Simulation summary

Crystal, Symmetry, Method, DOS near E_F (about ±0.2 eV) [states/eV per atom]
HfTa2Nb2C5, C2/m, r²SCAN+SOC, 0.301